First-principles data

compound & symmetry & method & result \\
\hline
Fe2RhBr8 & Cm & HSE06 & maximum absolute site-projected moment within Fe spheres 3.89 Bohr magnetons; maximum absolute site-projected moment within Br spheres 0.19 Bohr magnetons \\
BaCuSb₂ & Cmcm & r2SCAN+rVV10 & compression modulus 55 GPa \\